Calculated properties

DFT-PBEsol run on GdPdIn [P31m], neutral Pd vacancy (9-fold site), 27-atom cell finished: average outward displacement of the defect's nearest neighbors = 0.009 angstrom, maximum atomic displacement in the host lattice = 0.033 angstrom
DFT-r2SCAN run on In3Ga3P4Sb2 [P1, No. 1], point defect V_Ga (q = 0) (next to 1 In, 1 P and 2 Sb), 36-atom cell finished: average outward displacement of the defect's nearest neighbors = -0.262 angstrom, maximum atomic displacement in the host lattice = 0.625 angstrom
DFT-HSE06 run on Pb4Cd3SnSe8 [Pm], neutral Se vacancy (site 5 of 8), 32-atom cell finished: average outward displacement of the defect's nearest neighbors = -0.191 angstrom, maximum atomic displacement in the host lattice = 0.967 angstrom
DFT-PBEsol run on La3CrAl3Ge2 [P31m, No. 157], point defect Cr_Al (q = 0), 27-atom cell (remark: doubtful) finished: average outward displacement of the defect's nearest neighbors = -0.063 angstrom, maximum atomic displacement in the host lattice = 0.089 angstrom
DFT-r2SCAN run on IrCo6Pt [P-6m2, No. 187], point defect Pt_Co (q = 0) (site 1 of 2), 24-atom cell finished: average outward displacement of the defect's nearest neighbors = 0.040 angstrom, maximum atomic displacement in the host lattice = 0.078 angstrom
DFT-r2SCAN run on CrAuSe4 [P2/m, No. 10], point defect V_Au (q = 0), 24-atom cell finished: average outward displacement of the defect's nearest neighbors = -0.480 angstrom, maximum atomic displacement in the host lattice = 0.499 angstrom
DFT-r2SCAN run on SnGe5 [Cm, No. 8], point defect V_Sn (q = 0) (site 2 of 2), 36-atom cell finished: average outward displacement of the defect's nearest neighbors = -0.425 angstrom, maximum atomic displacement in the host lattice = 0.605 angstrom
DFT-r2SCAN run on Cd2Zn3S5 [Cm, No. 8], point defect V_Cd (q = 0) (site 1 of 2), 30-atom cell finished: average outward displacement of the defect's nearest neighbors = -0.130 angstrom, maximum atomic displacement in the host lattice = 0.218 angstrom
r2SCAN+rVV10 run on WMoSTe3 [P3m1], neutral S-on-Te antisite (site 6 of 6), 48-atom cell finished: average outward displacement of the defect's nearest neighbors = -0.070 angstrom, maximum atomic displacement in the host lattice = 0.072 angstrom
DFT-r2SCAN run on CdZn5Te6 [P3m1, No. 156], point defect V_Zn (q = 0) (site 5 of 5), 36-atom cell finished: average outward displacement of the defect's nearest neighbors = -0.115 angstrom, maximum atomic displacement in the host lattice = 0.125 angstrom
DFT-r2SCAN run on ScFeGe [P4/nmm], neutral Sc-on-Ge antisite, 24-atom cell finished: average outward displacement of the defect's nearest neighbors = 0.124 angstrom, maximum atomic displacement in the host lattice = 0.177 angstrom
DFT-r2SCAN run on BaPt3Ni2 [P6/mmm, No. 191], point defect Pt_Ni (q = 0), 36-atom cell finished: average outward displacement of the defect's nearest neighbors = 0.076 angstrom, maximum atomic displacement in the host lattice = 0.080 angstrom
DFT-r2SCAN run on Sc5Sn2Sb [I4/mcm, No. 140], point defect Sb_Sc (q = 0) (14-fold site), 32-atom cell finished: average outward displacement of the defect's nearest neighbors = 0.008 angstrom, maximum atomic displacement in the host lattice = 0.275 angstrom
DFT-PBEsol run on Fe2CoSn [F-43m, No. 216], point defect Sn_Co (q = 0), 32-atom cell finished: average outward displacement of the defect's nearest neighbors = 0.122 angstrom, maximum atomic displacement in the host lattice = 0.167 angstrom
DFT-r2SCAN run on Ti2SiGe [Pmmm, No. 47], point defect Ge_Si (q = 0), 32-atom cell finished: average outward displacement of the defect's nearest neighbors = 0.031 angstrom, maximum atomic displacement in the host lattice = 0.080 angstrom
r2SCAN+rVV10 run on Ge3Sb2Se2Te4 [Cm], neutral Se-on-Ge antisite (site 2 of 3), 33-atom cell finished: average outward displacement of the defect's nearest neighbors = 0.244 angstrom, maximum atomic displacement in the host lattice = 0.260 angstrom